HSE06 ΔSCF on r2SCAN+rVV10 geometries run on clean Ge(100)-p(2×2) surface with asymmetric dimers, O atom (bonded to H and C; donating an H bond to O) of intact adsorbed acetylacetone (enol), coverage 0.78 per nm² (remark: not checked against measurements) finished: core-level O 1s binding-energy shift (relative to O bonded to H and C in gaseous Hacac) = -1.99 eV
r2SCAN ΔSCF on r2SCAN+rVV10 geometries run on bare r-TiO2(110) (rutile phase), O atom (in ClMoO2; bonded to Mo) of the adsorbed product of the step MoO2Cl2 → MoO2Cl* + Cl*, coverage 0.87 per nm² (remark: not checked against measurements; the product may have lower forms) finished: O 1s core-level shift with respect to Mo-bound O in gaseous MoO2Cl2 = -1.69 eV, O 1s binding-energy shift excluding final-state relaxation, relative to O bound to Mo in gaseous MoO2Cl2 = 0.16 eV, O 1s core-level shift minus its initial-state part, relative to O bonded to Mo in gas-phase MoO2Cl2 = -1.85 eV